HSE06 gives titania(B) a calculated band gap of 4.40 eV. As measured, it has a band gap of 3.0 eV (TiO2 (B), n-type).
r2SCAN predicts that Li2SnO3 (C2/m) has a magnetic moment of 0.00 μB/atom.
HSE06 predicts that Mg2BiI (I-42d) has a calculated band gap of 1.55 eV.
r²SCAN+rVV10 predicts that the (0001) face of trigonal Th3BS (P3m1) has a surface energy of 0.96 J/m2.
r2SCAN gives tetragonal ScZrNi2Pb2 (I-42d) a density of 9.26 g/cm³, a cohesive energy of 4.58 eV/atom and a states at Fermi level of 0.73 per eV per atom.
r2SCAN predicts that hexagonal Cu2Ga (P-62m) has a density of 8.68 g/cm³, an energy above competing phases of 32 meV/atom, a cohesive energy of 3.62 eV/atom and a states at Fermi level of 0.26 per eV per atom.
r²SCAN+rVV10 predicts that cubic nickel diselenide has a magnetic moment of 0.00 μB/atom.
PBE predicts that the (10-10) face of C14 Laves phase ScTc2 has a surface energy of 2.13 J/m2.
VASP (PBE) and PyCCE gives NV⁻ in diamond with side Si at (−1, −1, 0)% strain, 2.4% ¹³C and 3.5% ²⁹Si a contact coupling a of ¹³C at C1 of 114 MHz, a nuclear memories per centre of 0.680 and a Ramsey time T2* of 1.15 µs.
r2SCAN gives ε-NbN (P63/mmc) a magnetic moment of 0.00 μB/atom.
PBE predicts that the (130) surface of Cs4LiTiO4 (I-4) has a surface energy of 0.04 J/m2.
r2SCAN gives SrFe2P2 (I4/mmm) a calculated band gap of 0.00 eV. When SrFe2P2 (I4/mmm) is measured, the band gap is 0 eV (a metal, no gap).